Calculated properties

OFR2 run on Rb2RuI6 (rubidium ruthenium iodide) in Fm-3m (remark: doubtful: it includes the strain energy of another functional's geometry) finished: heat of formation = -0.95 eV/atom
mBEEF run on Cr3Fe2Al6 in Immm finished: computed band gap = 0.00 eV
AM05 run on intermetallic MoAl5 in R-3c finished: electronic density of states near the Fermi level (within about 0.4 eV) = 0.260 states/eV per atom
HISS run on Ga2AlBAs4 in Cm, (010) surface, 3.8 Å film finished: computed smallest direct gap = 2.808 eV